[r2SCAN+D3(BJ)] Ge1 S1 Se1 in No. 59, 4 + 4 superlattice: average electron effective mass = 0.20 m_e
[TASK] ordered K0.5Na0.5CuSe in No. 164: average electron effective mass = 0.17 m_e
[r2SCAN meta-GGA] YBiIn2O6 in P-3m1, 1 + 1 superlattice: average electron effective mass = 0.46 m_e
[DFT (PBEsol)] Fe2TiSi in Fm-3m (remark: doubtful): average electron effective mass = 0.85 m_e
[HSE06 hybrid DFT] Ga2 S2 Se2 Zn1 in No. 111, 2 + 2 superlattice: average electron effective mass = 0.19 m_e
[rev-vdW-DF2] Br1 H1 Se1 Ti1 in No. 160: average electron effective mass = 1.13 m_e
[mTASK] Au1 Cs1 Te1 in No. 63: average electron effective mass = 0.54 m_e
[BLYP] Bi1 Ru3 Sb1 Ti2 in No. 160, 1 + 1 superlattice: average electron effective mass = 0.67 m_e
[DFT (PBEsol)] Al2 Mg1 S2 Se2 in No. 5, 1 + 1 superlattice: average electron effective mass = 0.49 m_e
[DFT (PBEsol)] ordered Ba0.5Sr0.5Se2Te in No. 4, 2 + 2 superlattice: average electron effective mass = 0.27 m_e
[DFT (PBEsol)] ordered Mg0.5Zn0.5S0.25Se0.75 in No. 42, 3 + 3 superlattice: average electron effective mass = 0.16 m_e
[DFT-LDA] Br3 I3 Rb2 Zr1 in No. 160, 1 + 1 superlattice (remark: doubtful): average electron effective mass = 0.82 m_e
[r2SCAN meta-GGA] ordered Fe2TiSi0.5Ge0.5 in No. 123, 1 + 1 superlattice (remark: doubtful): average electron effective mass = 1.33 m_e
[DFT-LDA] 1T-HfS2 in P-3m1: average electron effective mass = 0.56 m_e
[r2SCAN meta-GGA] Al1 Be4 Co1 in No. 216: average electron effective mass = 4.43 m_e
[r2SCAN meta-GGA] Co1 Ir1 Nb2 Si2 in No. 115, 1 + 1 superlattice (remark: doubtful: two programs disagree under PBEsol): average electron effective mass = 0.23 m_e
[TPSS] Al2 Cl2 S1 Se1 in No. 6: average electron effective mass = 0.40 m_e
[DFT (PBEsol)] Rb2AlGaS4 in C2, 1 + 1 superlattice: average electron effective mass = 0.39 m_e
[GAM] NaLiPbGeBr6 in R3: average electron effective mass = 0.73 m_e
[r2SCAN meta-GGA] ReGaSi in P4/nmm: average electron effective mass = 0.51 m_e
[DFT-LDA] Y2InGaC2O2 in P3m1, 1 + 1 superlattice: average electron effective mass = 0.67 m_e
[DFT-LDA] Ba2 Br1 C1 I1 N1 P1 in No. 8, 1 + 1 superlattice: average electron effective mass = 1.71 m_e
[TASK] Cd3 Hg3 S4 Se2 in No. 1, 1 + 1 superlattice: average electron effective mass = 0.10 m_e
[PBEsol+D3(BJ)] ordered AlSb0.5As0.5 in No. 113, 2 + 2 superlattice (remark: doubtful): average electron effective mass = 0.25 m_e